DFT results

ordered Mg0.5Zn0.5O (P3m1), ordering with P3m1 symmetry, 50% of pairs unlike by SevenNet-0 (machine-learned potential) → energy relative to the P3m1 ordering with 17% unlike pairs -5.806 meV atom⁻¹